Simulation summary

magnesium oxide, N incorporated on the O sublattice (N<sub>O</sub>), substituted fraction x = 1/16 by PBEsol+D3(BJ) (remark: doubtful: it includes the strain energy of another functional's geometry) → substitution energy E<sub>sub</sub> 5.89 eV
Ti<sub>2</sub>Ru<sub>2</sub>IrRhAl<sub>2</sub> (I4mm, No. 107), Ni incorporated on the Ir sublattice (Ni<sub>Ir</sub>), substituted fraction x = 1/4 by PBEsol → substitution energy E<sub>sub</sub> 1.06 eV
ordered W<sub>0.5</sub>Mo<sub>0.5</sub>S<sub>0.5</sub>Se<sub>1.5</sub> (P3m1, No. 156), vanadium incorporated on the Mo sublattice, substituted fraction x = 1/4 by PET-OMat-S+D3(BJ) (machine-learned potential) → substitution energy E<sub>sub</sub> -0.16 eV
Ge3Si (R3m), P substituting for Ge (next to 1 Ge and 3 Si), 1 in 21 by r²SCAN (remark: doubtful) → substitution energy E<sub>sub</sub> 0.67 eV